TiY₃O₆ in #189 (+2.25% (0001) biaxial strain, out-of-plane dimension fixed) was studied in DFT-PBEsol, where its calculated band gap equals 0.0 eV. Within r2SCAN+rVV10, zinc blende InP is found to have an average electron effective mass of 0.08 m_e. As measured, InP (F-43m) has an electron mass of 0.078 m_e (298 K). A sheet of Cu2WS2Se2 (+0.8% biaxial strain in its plane) was studied in DFT-PBE (remark: doubtful: the differences between the cells may be largely numerical noise or rounding), where its average electron effective mass equals 1.19 m_e. SnReS₂Te₂ in #44 (-0.5% (100) biaxial strain) was studied in DFT-PBEsol, where its V/N equals 27 Å³/atom. Within PW91, Cs2LiInCl4 in P4mm (on the lattice of Cs2LiAgCl4) is found to have a calculated Eg^dir of 2.657 eV. AuPtCd2Pb2 in F222 was studied in DFT-PBE, where its V/N equals 23 Å³/atom. Within DFT-PBE, GaIn₂ScN₄ in #156 (+1.2% (0001) biaxial strain) is found to have a lattice parameter a of 3.518 Å, a c-axis length of 11.10 Å, a crystal density of 5.589 g/cm3, an avg. NN distance rNN of 2.084 Å, a shortest N nearest-neighbour distance of 1.957 Å and a largest N–ligand distance in the first coordination shell of 2.212 Å. PdSe in Fm-3m was studied in PET-OMAD-S (machine-learned potential), where its relative total energy (P42/m phase taken as zero) equals 57.47 meV/atom. Within AM05, SiO₂ in #15 (+0.8% (010) biaxial strain) is found to have an average electron effective mass of 0.57 m_e. When SiO2 (amorphous) is measured, the electron mass is 0.5 m_e (film, tunnelling effective mass, thermally grown thin oxide, Fowler-Nordheim tunnelling). Within PBE+D3(BJ), In₄TeSeS₂ in #160 is found to have a V/N of 29 Å³/atom. AlAgCoTi in #99 was studied in vdW-DF-cx, where its calculated band gap equals 0.0 eV. La3Pd3As4 in I-43d was studied in DFT-PBEsol, where its enthalpy of formation equals -1.0 eV/atom.